Calculated properties

Compound, Space group, Case, Theory, Remark, "non-radiative electron-capture barrier by Marcus theory, starting from charge state +3 [eV]"
4H-SiC, P63mc, "O on C's site next to interstitial H, on the hexagonal site of C, net spin 0 μB at charge +3 and 1 μB at charge +2", HSE06 hybrid DFT, "one charge is never the lowest (negative U); the pair isn't bound at some charges; other motions may carry the capture; the carrier moves to other atoms on the way, and a lower barrier may exist; one vibration describes it poorly; such barriers missed their lab check, and real ones can be far lower", 0.25